Computed values

[PBEsol] Au16Pt3PdU4 [P-43m, No. 215]: formation energy per atom = -0.1 eV per atom
[PBEsol] CdCN2 [R-3m, No. 166], vanadium atom occupying a cadmium lattice site, with 25% vanadium: cell spin magnetic moment = 2.938 Bohr magnetons, maximum spin magnetic moment on a single atom = 2.193 Bohr magnetons
[HSE06] Ni4PtHf [F-43m, No. 216]: average DOS within approximately ±0.4 eV of the Fermi level = 0.568 states/eV per atom
[PBEsol] Rh5NiMg5P [P1, No. 1], two solute atoms far from each other: average DOS within approximately ±0.4 eV of the Fermi level = 0.326 states/eV per atom